Computed values

Formula & Symmetry & Case & Method & Result & expt. \\
\hline
TiTcO$_{4}$ & Pnc2 & - & r2SCAN & magnetization M 0.00 μB per atom & - \\
CsZr$_{3}$F$_{13}$ (01$\bar{1}$2) surface & R$\bar{3}$m & - & r2SCAN+rVV10 & E$_{surf}$ 0.44 J/m^2 & - \\
KCuVF$_{7}$ & C2/c & - & r2SCAN+U & maximal altermagnetic spin-splitting energy 0.31 eV; mean altermagnetic spin-splitting energy ⟨ΔE⟩ 0.069 eV; energy gain of the most stable altermagnetic configuration over the lowest non-altermagnetic one 0.2 meV per magnetic atom & - \\
Mn$_{6}$IrGe & Fm$\bar{3}$m & - & r2SCAN & E$_{f}$ -0.21 eV atom⁻¹ & - \\
AgInO(AsO$_{4}$) & P$\bar{1}$ & - & r2SCAN+rVV10 & E$_{f}$ -1.24 eV atom⁻¹ & - \\
Mn$_{4}$CoSiB$_{2}$ & C2/m & - & r2SCAN & magnetization M 1.33 μB per atom & - \\
In$_{2}$Sn$_{2}$O$_{5}$ & C2/c & - & r2SCAN+rVV10 & magnetization M 0.00 μB per atom & - \\
BaSrZr$_{2}$O$_{6}$ & Imm2 & - & diffusion Monte Carlo on cohesion (with LDA's fixed nodes) & atomisation energy per atom calculated with diffusion QMC 6.76 eV atom⁻¹ & - \\
Y$_{2}$CuO$_{4}$ & I4/mmm & - & r2SCAN+U & shear modulus μ 69 GPa; Young's modulus (Y) 182 GPa & - \\
TlIn$_{5}$S$_{8}$ & C2/m & - & r2SCAN & K$_{0}$ 44 GPa & - \\
MgBe3TiB3P3O18 & P-6c2 & - & r2SCAN, at 300 K with vibrations & equilibrium volume at 300 K (r2SCAN + phonons) 10.56 Å3/atom & - \\
PtInS$_{4}$ & C2/m & - & r2SCAN+rVV10 & volume 21.1 Å3/atom & - \\
YCoSi$_{2}$ (001) surface & Immm & without spin polarization & r2SCAN & E$_{surf}$ 1.59 J/m^2 & - \\
CO$_{2}$ & Pbcn & - & r2SCAN & crystallographic density D$_{x}$ 1.61 g/cm3; energy above the convex hull of competing phases 12 meV per atom; cohesive energy 5.78 eV atom⁻¹ & CO2 (solid, Pa-3): density = 1.56 g/cm³ (solid) \\
Cr2Mn & P-3m1 & (21-31) surface & r2SCAN+rVV10 & E$_{surf}$ 2.21 J/m^2 & - \\
BaMo$_{2}$O$_{7}$ & Cmc2$_{1}$ & - & r2SCAN & volume 14.5 Å3/atom & - \\
Ca$_{3}$LaGaSb$_{4}$ & Pca2$_{1}$ & - & r2SCAN & volume 31.4 Å3/atom & - \\
MgNiAs (112) surface & Pnma & without spin polarization & r2SCAN & E$_{surf}$ 0.94 J/m^2 & - \\
MnGa (111) surface & Pmma & - & r2SCAN & E$_{surf}$ 1.07 J/m^2 & - \\
Fe$_{3}$Pt$_{4}$ & R3 & - & r2SCAN & crystallographic density D$_{x}$ 15.81 g/cm3; energy above the convex hull of competing phases 79 meV per atom; cohesive energy 5.49 eV atom⁻¹; density of states at the Fermi level 0.69 per eV per atom & - \\
MnRhGa & P3m1 & - & r2SCAN & E$_{f}$ -0.52 eV atom⁻¹ & - \\
Sb$_{2}$TeSe$_{2}$ & R3m & - & r2SCAN+rVV10 & crystallographic density D$_{x}$ 6.05 g/cm3; energy above the convex hull of competing phases 9 meV per atom; cohesive energy 2.93 eV atom⁻¹ & - \\
CrFe$_{3}$As$_{3}$ & C2/m & - & r2SCAN+rVV10 & crystallographic density D$_{x}$ 6.92 g/cm3; energy above the convex hull of competing phases 107 meV per atom; cohesive energy 4.05 eV atom⁻¹; density of states at the Fermi level 0.50 per eV per atom & - \\
W3RhP2 & I-4m2 & no spin & r2SCAN+rVV10 & volume 14.6 Å3/atom & - \\